Simulation summary

Formula  Space group  System  lab value  Functional  Remark  Result
Hf4Mo  Fmmm  -  -  hybrid DFT (HSE06)  -  calculated band gap Eg 0.00 eV
monoclinic MnRuBr6  C2/m, No. 12  -  -  MACE-MPA-0 (machine-learned potential)  doubtful: it includes the strain energy of another functional's geometry  ΔEf -0.59 eV atom⁻¹
Cu3IrIn8  Pm-3m  at 1.5 GPa  -  HISS  doubtful  density of states N(E) averaged over approximately EF ± 0.4 eV 0.343 states/eV per atom
C15 PuAl2  -  -  band gap 0 eV (MgCu2 type, metallic, no gap)  HISS  not the ground state  calculated band gap Eg 0.00 eV
orthorhombic Sc6CoNi  Fmmm, No. 69  -  -  DFT-PBEsol  -  a 6.301 Å; lattice constant b 6.302 Å; c-axis lattice parameter 15.67 Å; D_calc 4.136 g/cm^3; average nearest-neighbour interatomic distance 2.798 Å
PbPtO3  Cmcm  -  -  revTPSS  -  calculated band gap Eg 0.31 eV
orthorhombic MnPt2Ni5  Cmmm, No. 65  -  -  DFT-PBEsol  -  magnetization M 0.88 μ_B/atom
tetragonal Cu2CdGeTe4  I-42m, No. 121  -1% uniaxial strain along [001]  -  DFT-PBEsol  -  E_strain 0.318 meV/atom; stress along the uniaxial loading direction (positive for tension) -0.337 GPa
NiAs-type AlAs  P63/mmc  -2% uniaxial strain along [0001]  -  OFR2  -  density of states N(E) averaged over approximately EF ± 0.2 eV 0.148 states/eV per atom; E_strain 2.681 meV/atom; stress along the uniaxial loading direction (positive for tension) -2.702 GPa
tetragonal Sr4Hf3O10  I4/mmm, No. 139  at 15 GPa  -  TASK  -  reciprocal of the direction-averaged inverse hole effective mass 1.365 m₀
CsMg3ZnPAs2  Pmm2  -  -  DFT-PBEsol  -  ΔEf -0.57 eV atom⁻¹
Fe2TeSeS2  Pm  at 4 GPa  -  rMS-RPBEl  -  mean atomic volume 15.8 A^3/atom